Computed values

cluster of 4 Nb atoms on the bare AlN(10-10) surface, most stable 3D or vertical isomer by r2SCAN+rVV10 => shortest intracluster Nb–Nb distance 2.32 angstrom, nearest-neighbour distance to surface N 2.07 angstrom, cluster-projected net spin moment, Hirshfeld scheme 1.6 μ_B, adhesion energy relative to the free cluster frozen in its supported geometry (positive = bound) 7.56 eV